Computed values

Formula	Symmetry	Theory	Result
rhombohedral MnIn2PaO6	No. 146	r2SCAN+U	E_f -2.42 eV atom⁻¹
monoclinic Cs6Br3ClF2	No. 12	r2SCAN+rVV10 shifted to the HSE06 gap	refractive index at 589 nm for light polarized along a 1.63; index of refraction along b at a wavelength of 589 nm 1.63; refractive index at 589 nm normal to the ab plane 1.65
tetragonal Y2Pd3AgSi4	No. 115	r2SCAN meta-GGA	average QTAIM atomic volume of Y 15.4 Å^3; average QTAIM atomic volume of Pd 20.8 Å^3; average QTAIM atomic volume of Ag 18.6 Å^3; average QTAIM atomic volume of Si 15.5 Å^3
monoclinic AgSbOS	No. 4	r2SCAN meta-GGA	E_f -0.62 eV atom⁻¹
hexagonal K3Ir2H9	No. 194	r2SCAN shifted to the HSE06 gap	direct absorption edge (α = 1 μm⁻¹) 3.60 eV; calculated offset of the absorption onset above the band gap 0.09 eV; direct absorption edge (α = 10 μm⁻¹) 5.51 eV; direct absorption coefficient at 589 nm 0.00 per μm; theoretical maximum power conversion efficiency of a 0.5 μm thick solar cell from direct absorption 0.9 %
tetragonal PtGe4	No. 125	r2SCAN meta-GGA	electric field gradient (EFG) V_zz at germanium nuclei -3.41 ×10²¹ V/m²; quadrupole asymmetry parameter for germanium 0.39; absolute value of the nuclear quadrupole coupling constant of germanium 16.2 MHz; highest pure quadrupole resonance frequency of germanium 2.66 MHz
cubic Zn-Cl boracite (zinc chloroborate)	-	r2SCAN meta-GGA	electric field gradient (EFG) V_zz at zinc nuclei 12.3 ×10²¹ V/m²; quadrupole asymmetry parameter for zinc 0.00; absolute value of the nuclear quadrupole coupling constant of zinc 36.4 MHz; highest pure quadrupole resonance frequency of zinc 10.9 MHz; electric field gradient (EFG) V_zz at chlorine nuclei 0.00 ×10²¹ V/m²
HgGa2TeSe3	P1	r2SCAN+rVV10	average Bader charge of Hg 0.34 e; average Bader charge of Ga 0.97 e; average Bader charge of Te -0.32 e; average Bader charge of Se -0.65 e